Simulation summary

formula, space group, functional, calculated absorption onset energy minus bandgap [eV], optical absorption edge at 10 μm⁻¹ (direct transitions only) [eV], direct contribution to the absorption coefficient at 589 nm [per μm], theoretical maximum power conversion efficiency of a 0.5 μm thick solar cell from direct absorption [%]
monoclinic GaNaSeTe, "Cc, monoclinic", r²SCAN+rVV10 shifted to the HSE06 gap, 0.16, 3.38, 0.00, 7.9
triclinic C19H16FN3O, "P-1, triclinic", r²SCAN+rVV10 shifted to the HSE06 gap, 0.00, 3.39, 0.00, 1.8
triclinic CsS2SeTi, "P-1, triclinic", r²SCAN+rVV10 shifted to the HSE06 gap, 0.16, 2.37, 2.8, 22.4
monoclinic LiSrBiS3 (lithium strontium bismuth sulfide), "P21/m, monoclinic", r²SCAN shifted to the HSE06 gap, 0.15, 3.23, 0.00, 8.3
monoclinic BiCoPaO5 (bismuth cobalt protactinium oxide), "C2/c, monoclinic", r²SCAN+U shifted to the HSE06 gap, 0.30, 4.02, 0.00, 5.1
hexagonal Al5C3N, "P63/mmc, hexagonal", r²SCAN shifted to the HSE06 gap, 1.50, 4.54, 0.00, 0.3
monoclinic Sr5Ti2N6 (strontium titanium nitride), "C2/c, monoclinic", r²SCAN shifted to the HSE06 gap, 0.32, 3.44, 0.00, 5.0
orthorhombic SrSe3 (strontium selenide), "Aea2, orthorhombic", r²SCAN+rVV10 shifted to the HSE06 gap, 0.14, 2.43, 4.6, 27.0